First-principles data

Ge4WPbO8 [P2/m] by RPBE (remark: doubtful: it includes the strain energy of another functional's geometry) → heat of formation -1.09 eV per atom
SiGe [Cm] by r2SCAN (remark: doubtful: it includes the strain energy of another functional's geometry) → heat of formation 0.02 eV per atom
NdNi2Ge2 [I4/mmm] by PET-OMat-S (machine-learned potential) → heat of formation -0.69 eV per atom
Mg2GeSiN4 [Pc] by MACE-MPA-0 (machine-learned potential) → heat of formation -0.95 eV per atom